Calculated properties

r2SCAN meta-GGA predicts that NbW<sub>2</sub>Mo (Fm-3m) has an unscreened free-electron (Drude) plasma energy of 7.44 eV, a lowest volume plasmon energy E<sub>p</sub> of 15.15 eV, a quasi-static Q<sub>LSPR</sub> (−ε<sub>1</sub>/ε<sub>2</sub>) at 633 nm of 0.14, a solar-weighted absorptance of an optically thick sample of 35 %, a fraction of daylight transmitted by a 10-nm-thick film of 18 % and an avg. Im ε<sub>inter</sub> for λ from 800 to 2500 nm of 35.
r²SCAN+rVV10 predicts that La<sub>8</sub>GeBi<sub>3</sub>Te<sub>4</sub> (R-3m) has an unscreened free-electron (Drude) plasma energy of 3.40 eV, a lowest volume plasmon energy E<sub>p</sub> of 1.01 eV, a transparency bandwidth above the plasmon resonance of 0.18 eV, a solar-weighted absorptance of an optically thick sample of 65 %, a fraction of daylight transmitted by a 10-nm-thick film of 46 % and a width of the hyperbolic region of 0.00 eV.